At the r2SCAN level, Ba4IrO6 in R-3c, #167 shows a K0 of 88 GPa.
At the r2SCAN level, Ni4O3 in Pm-3m, #221 shows a K0 of 189 GPa.
At the r2SCAN level, AlScTh in I4/mmm, #139 shows a K0 of 66 GPa.
According to r2SCAN, CsPt2Sc3Sn in I4/mmm, #139 has a K0 of 24 GPa.
According to r2SCAN+U+rVV10, CuI2O2Sr2 in I4/mmm, #139 has a K0 of 37 GPa.
At the r2SCAN level, Ti2SiSe2 in P-3m1 shows a K0 of 34 GPa.
According to r2SCAN, Al4FeOs in I41/amd, #141 has a K0 of 182 GPa.
According to r2SCAN+U, nickel orthovanadate (Ni3V2O8) in Pmna, #53 has a K0 of 145 GPa. As measured, Ni3V2O8 (orthorhombic kagome staircase) has a bulk modulus of 139 GPa (powder, 298 K, third-order Birch-Murnaghan fit, hydrostatic data to 7.6 GPa, high-pressure XRD).
At the r2SCAN level, Ag7Ga7S12TcTe4Zn in P1, #1 shows a K0 of 58 GPa.
According to r2SCAN, Au5Bi2Cu17 in I4/mmm, #139 has a K0 of 81 GPa.
According to r2SCAN+rVV10, BiInS3 in Pm, #6 has a K0 of 34 GPa.
According to r2SCAN+rVV10, CaFeLaMgO6 in Pc, #7 has a K0 of 163 GPa.